DFT results

r²SCAN run on m-hafnium oxide, As_O center, threefold-coordinated O site, charge state +5, As relaxed off-site into an interstitial–vacancy-like configuration finished: d(As–O) for the 4th closest O atom among the neighbours of As and of its initial site = 2.17 Å, As–O stretching force constant for the 4th nearest O among the neighbors of As and of its initial site = -0.4 eV/Å², interatomic distance between As and the closest of the hafnium atoms neighboring it or its unrelaxed position = 2.69 Å, stretching constant k(As–Hf) for the nearest Hf among atoms neighboring As or its starting site = 8.9 eV/Å², d(As–Hf) for the 2nd closest Hf neighboring As or its starting site = 3.10 Å, spring constant for stretching between arsenic and the 2nd closest hafnium atom adjacent to it or to its initial position = 4.2 eV/Å²
PBEsol run on wurtzite BeO (P63mc), interstitial As, charge +3 finished: nearest-neighbor As–O distance = 1.80 Å, As–O stretching force constant for the nearest O atom = 18.6 eV/Å², As–O distance (2nd to 3rd nearest O atoms) = 1.85 Å, bond-stretching force constant between arsenic and each of its 2nd to 3rd closest oxygen atoms = 12.1 eV/Å², distance between As and its 4th closest O neighbour = 1.91 Å, As–O stretching force constant for the 4th nearest O atom = 6.2 eV/Å²